Calculations on Mn at the Al position (Mn_Al) in aluminum nitride (charge +2, 2 unpaired electrons) with HSE06 yield a distance from Mn to N (the 3 nearest N) of 1.80 Å, a stretching force constant between Mn and N (the 3 nearest N) of 12.5 eV/Å², a distance from Mn to N (the 4th nearest N) of 1.81 Å and a stretching force constant between Mn and N (the 4th nearest N) of 11.4 eV/Å².
Calculations on Mn at the Si position (Mn_Si) in beta-silicon nitride (charge -2, 5 unpaired electrons) with HSE06 (remark: its small supercell probably lowers the symmetry) yield a distance from Mn to N (the 2 nearest N) of 1.97 Å, a stretching force constant between Mn and N (the 2 nearest N) of 10.8 eV/Å², a distance from Mn to N (the 3rd to 4th nearest N) of 1.98 Å and a stretching force constant between Mn and N (the 3rd to 4th nearest N) of 9.9 eV/Å².